First-principles data

MgAl$_2$O$_4$ (magnesium aluminium oxide) (Imma, no. 74) was studied in GGA-PBE, where its unit-cell edge length a equals 5.709 Å, its b-axis length equals 5.777 Å and its cell parameter along the c axis equals 8.121 Å.